Computed values

When V5O8 (P-1, #2) is calculated with r2SCAN+U, the volume is 10.2 Å³/atom.